Computed values

compound, symmetry, case, functional, remark, spin density integrated over the atom's Voronoi cell [electrons]
baddeleyite-type HfO2, -, "Mn on the Hf site (MnHf), charge 0, spin 3/2, about C1 symmetry, nucleus: Hf with 7 O at 2.04 to 2.22 Å, 3.1 Å from the atom with the most spin", r2SCAN on HSE06 geometries, -, 0.003
diamond cubic Si, "Fd-3m, no. 227", "O–Al complex (O_i–Al_Si), charge 0, spin 1/2, about Cs symmetry, nucleus: Si with 3 Si at 2.31 to 2.34 Å and 1 Al at 2.55 Å, with the most spin", r2SCAN on HSE06 geometries, this charge is never the stable one; probably depends on the cell's size; sensitive to the k-mesh, 0.206
4H-SiC, -, "Mn on the Si site (MnSi), 4H polytype, charge 0, spin 3/2, on the hexagonal site of Si, about C3v symmetry, nucleus: Si with 4 C at 1.87 to 1.89 Å, 3.12 Å from the atom with the most spin, mean of 3 alike", PBEsol on HSE06 geometries, may be spin-contaminated, 0.028
beta-Si3N4, P63/m, "Cr on Si's site, charge -1, spin 3/2, about Cs symmetry, nucleus: Si with 4 N at 1.70 to 1.75 Å, 3.13 Å from the atom with the most spin, mean of 2 alike", PBEsol on HSE06 geometries, -, 0.011